Computed values

Task: estimate the derived from HSE06, and from the study of doping limits (r2SCAN+rVV10, against HSE06's band edges) result for Cu2CdGeTe2Se2 (Fmm2).
Answer: span between the two doping limits 0.57 eV

Task: estimate the derived from HSE06, and from the study of doping limits (r2SCAN+rVV10, against HSE06's band edges) result for spinel MgSc2Se4 (Fd-3m).
Answer: span between the two doping limits 2.29 eV